Simulation summary

Crystal; Space group; Theory; Result
Rh2LaGe2; P4/nmm; r²SCAN; "mean Bader basin volume (La) 20.7 Å³; mean Bader basin volume (Rh) 19.8 Å³; mean Bader basin volume (Ge) 16.3 Å³"
MoAmO4Br; P-1; r²SCAN; "mean Bader basin volume (Am) 18.0 Å³; mean Bader basin volume (Mo) 10.9 Å³; mean Bader basin volume (O) 16.2 Å³; mean Bader basin volume (Br) 36.2 Å³"